Calculated properties

Compound; Space group; System; Theory; Remark; Result
Ir-Pt compound IrPt₄; I4/m; (001) facet, 5.9 Å thick film; GGA-PBE; -; DOS near EF (about ±0.2 eV) 1.827 states/eV per atom
tungsten molybdenum silicide WMoSi₄; Cmmm; (010) facet, 7.9 Å thick film; GGA-PBE; -; DOS near EF (about ±0.2 eV) 0.494 states/eV per atom
Au-Cu compound AuCu; -; (110)-cut slab, thickness of about 10 Å, with substitution of the outermost Au by Ti; GGA-PBE; doubtful; DOS near EF (about ±0.2 eV) 0.992 states/eV per atom
HfVO4; Cmmm; (100) surface, 13.1 Å film; LDA; -; "DOS near EF (about ±0.2 eV) 0.236 states/eV per atom; spin polarization P close to the Fermi level 99.95 %; highest spin moment of any atom 1.036 μB"
(100) As1 Cu1 P1 Y1 surface; P4/nmm; 5.7 Å thick film; GGA-PBEsol; -; DOS near EF (about ±0.2 eV) 0.586 states/eV per atom
W5Mo; Cmmm; (010) surface, 9.0 Å film; GGA-PBE; -; DOS near EF (about ±0.2 eV) 0.712 states/eV per atom
titanium vanadium tungsten nitride TiVWN₃; Amm2; -; GGA-PBE; -; DOS near EF (about ±0.2 eV) 0.160 states/eV per atom
TaNbC; -; (11-20) film, about 9 Å thick, with W for the outermost Ta; r²SCAN; -; DOS near EF (about ±0.2 eV) 0.646 states/eV per atom
hafnium zirconium carbide HfZrC₂; P4/mmm; -; GGA-PBEsol; -; DOS near EF (about ±0.2 eV) 0.141 states/eV per atom
TiNiAl4; Amm2; (010) surface, 3.9 Å film; GGA-PBEsol; -; DOS near EF (about ±0.2 eV) 0.607 states/eV per atom
(110) L10 NiFe surface; -; 7.0 Å thick film; r²SCAN; -; "DOS near EF (about ±0.2 eV) 0.908 states/eV per atom; spin polarization P close to the Fermi level -69.94 %; highest spin moment of any atom 3.113 μB"
Ca-Bi compound CaBi₂; Cmcm; (001) facet, 9.0 Å thick film; GGA-PBE; -; DOS near EF (about ±0.2 eV) 0.432 states/eV per atom
HfTiC2; R-3m; (10-10) surface, 4.6 Å film; GGA-PBE; -; DOS near EF (about ±0.2 eV) 0.847 states/eV per atom
palladium platinum germanide PdPtGe₂; Pmn2₁; (100) facet, 5.5 Å thick film; GGA-PBE; -; DOS near EF (about ±0.2 eV) 0.472 states/eV per atom
2H-VS2; P63/mmc; -; PBE+D3(BJ); -; "DOS near EF (about ±0.2 eV) 0.464 states/eV per atom; spin polarization P close to the Fermi level -33.79 %; highest spin moment of any atom 0.700 μB"
hafnium tantalum chromium nitride HfTaCrN₃; Imm2; -; AM05; -; "DOS near EF (about ±0.2 eV) 0.414 states/eV per atom; spin polarization P close to the Fermi level 1.62 %; highest spin moment of any atom 2.053 μB"